DFT results

r2SCAN gives Rb2InBiI6 [R3, #146] a second-order elastic constant C13 of 9.95 GPa, a second-order elastic constant C33 of 11.78 GPa, a second-order elastic constant C44 of 7.08 GPa, a Poisson's ratio from the Hill-averaged bulk and shear moduli of 0.341, a longitudinal wave velocity of the polycrystalline aggregate of 2.029 km s⁻¹ and a transverse wave speed c_T in a polycrystalline solid of 0.996 km s⁻¹. SevenNet-0+D3(BJ) (machine-learned potential) predicts that Zn2SeCl2 [P-3m1] has a G_VRH of 13.76 GPa, a Young's modulus (Voigt–Reuss–Hill average) of 36.33 GPa, a second-order elastic constant C11 of 79.43 GPa, a second-order elastic constant C12 of 40.37 GPa, a second-order elastic constant C13 of 13.67 GPa and a second-order elastic constant C33 of 39.28 GPa.